According to r²SCAN, Sn₂Ge₃SeTe₄ (11-20) (space group R3m) (d_slab = 4.3 Å) has an ionization potential of 4.97 eV.

According to PET-MAD-S 1.6 (machine-learned potential), BaMo3Te3 (space group P63/m) has a lowest ω_opt(Γ) (< 0 if imaginary) of 48.07 cm^-1.

At the HSE level, Mg_W (12-fold site) in W (space group Pm-3n) (1 in every 32 substituted) shows a DOS within ~0.4 eV of EF of 0.343 states/eV per atom.

At the GGA-PBEsol level, FeB₄ (space group Pnnm) shows a heat of formation of -0.23 eV/atom.

At the r2SCAN+rVV10 level, the (010) surface of Sr2ScNbO6 (space group P21/c) (11.4 Å film) shows an ionization potential of 6.05 eV.

According to MACE-MPA-0 (machine-learned potential), neutral Sn_Zr in Zr₆AuSn (space group Pm-3) (32 atoms per supercell, pure elements as reference) has a ΔEf of 0.07 eV.

According to optB88-vdW, Fe_Ru in BaNiRuGe₂ (space group I-4m2) (1 in every 5 substituted) has a DOS within ~0.4 eV of EF of 0.442 states/eV per atom.

According to r2SCAN+D3(BJ), a 2D sheet of N₂S₃Cl₂ (space group P2₁) (layer number N = 1) has an average electron effective mass of 0.85 m_e.